{"compound": "NbMo2ReS8", "space_group": "Pmm2", "system": "N substituting for S (next to 1 Mo and 2 Nb), 1 in 16", "method": "r2SCAN+D3(BJ)-ATM", "DOS within ~0.4 eV of E_F [states/eV per atom]": 0.369}
{"compound": "Nb2Mn3Ge", "space_group": "R-3m, rhombohedral", "method": "DFT (LDA)", "remark": "doubtful: it includes the strain energy of another functional's geometry", "heat of formation [eV atom⁻¹]": -0.3}
{"compound": "(110) Ti3Ru2Cu surface", "space_group": "P4/mmm, tetragonal", "system": "thickness t = 8.6 Å", "method": "DFT-PBEsol", "vacuum work function [eV]": 4.5}
{"compound": "PtAu2Zn", "space_group": "P4/mmm, tetragonal", "system": "In-for-Au substitution, 1-in-16 replacement", "method": "SCAN+rVV10", "remark": "doubtful: it includes the strain energy of another functional's geometry", "substitution energy [eV]": -0.5}